At the DD-RSH-CAM level, a H_As center in cubic GaAs (remark: further charges may be stable) shows a transition level ε(2+/0) measured from the VBM of 0.62 eV, a transition level ε(2+/0) measured down from the CBM of 0.91 eV, a transition level ε(0/2−) measured from the VBM of 1.19 eV and a transition level ε(0/2−) measured down from the CBM of 0.34 eV.
According to r2SCAN with HSE06 band edges, a Li_Mg center in ordered Mg0.5Zn0.5O (R-3m) (remark: further charges may be stable) has a transition level ε(0/−) measured from the VBM of 0.89 eV and a transition level ε(0/−) measured down from the CBM of 3.58 eV.
According to HSE06, interstitial Zn in ZnSb2O4 (P42/mbc) (remark: further charges may be stable) has a transition level ε(2+/0) measured from the VBM of 2.12 eV and a transition level ε(2+/0) measured down from the CBM of 1.50 eV.
At the HSE06 level, a Li_Sr center in B4 O11 Sc2 Sr2 (P-1) (remark: further charges may be stable) shows a transition level ε(0/−) measured from the VBM of 0.87 eV and a transition level ε(0/−) measured down from the CBM of 5.59 eV.
At the HSE06 level, an In_Sn center in hafnium tin sulfide (HfSnS3) (Pnma) shows a transition level ε(+/0) measured from the VBM of 0.61 eV, a transition level ε(+/0) measured down from the CBM of 1.06 eV, a transition level ε(0/−) measured from the VBM of 0.76 eV and a transition level ε(0/−) measured down from the CBM of 0.91 eV.
At the r2SCAN+rVV10 with HSE06 band edges level, an Ag_Bi center in Ag1 Bi2 Cl1 Se3 (P2_1/m) (site 2e at 0.19 0.25 0.93) (remark: further charges may be stable) shows a transition level ε(0/−) measured from the VBM of 0.00 eV, a transition level ε(0/−) measured down from the CBM of 1.10 eV, a transition level ε(−/2−) measured from the VBM of 0.01 eV and a transition level ε(−/2−) measured down from the CBM of 1.10 eV.
At the r2SCAN level, Sc_Al-S_N in w-AlN shows a transition level ε(+/0) measured from the VBM of 4.31 eV.
At the DD-RSH-CAM level, interstitial H in Dy2OS2 (P21/c) (remark: 4f levels left out) shows a transition level ε(+/−) measured from the VBM of 2.23 eV and a transition level ε(+/−) measured down from the CBM of 1.73 eV.
According to DD-RSH-CAM, a H_i center in F1 Se1 Y1 (P2_1/m) has a transition level ε(+/−) measured from the VBM of 2.23 eV and a transition level ε(+/−) measured down from the CBM of 1.48 eV.
According to HSE06, a Ho_Zn center in ordered Mg0.75Zn0.25Te (P-43m) (remark: 4f levels left out) has a transition level ε(+/0) measured from the VBM of 2.77 eV and a transition level ε(+/0) measured down from the CBM of 0.05 eV.
At the HSE06 level, a N_Se center in Al1 Cu1 S1 Se1 (I2_12_12_1) (remark: further charges may be stable) shows a transition level ε(0/−) measured from the VBM of 0.40 eV and a transition level ε(0/−) measured down from the CBM of 2.23 eV.
According to r2SCAN with HSE06 band edges, Mg on Al's site in CuAlCl4 (P-42c) (remark: further charges may be stable) has a transition level ε(0/−) measured from the VBM of 1.44 eV and a transition level ε(0/−) measured down from the CBM of 3.05 eV.